DFT (PBEsol) run on Σ3 (11-1)/(-1-15)[1-10] asymmetric tilt grain boundary in fcc Cu, mode I loading normal to the GB, 0 K, lateral lattice clamped, bicrystal with 39 sites, narrowest span 2.5 Å, interboundary distance 14 Å, 450 eV cutoff (remark: not checked against measurements; a rearranged structure's, as it gave way in part first, so it may depend much on the loading steps; usually a few % past an instability) finished: maximum normal stress in a first-principles tensile test = 19.4 GPa